Task: estimate the RPBE on r2SCAN geometries result for a K substitutional on Si in CoSi2 (cobalt disilicide) in Fm-3m, no. 225 (chemical potentials bounded by the elemental phases or spontaneous vacancy formation, competing compounds not considered) (remark: not checked against measurements).
Answer: dissolution energy of K from bulk K (Co-rich) 5.36 eV and dissolution energy of K from bulk K (Si-rich) 5.98 eV

Q: What does HSE06-D3(BJ)//r2SCAN+rVV10 give for the etch reaction GaF3(s) + 2 C2H6(g) → GaF(C2H5)2(g) + 2 HF(g) of GaF3 bulk phase in R-3c (remark: only r2SCAN+rVV10 has a lab check's verdict)?
A: The overall reaction energy per atom removed is 4.08 eV.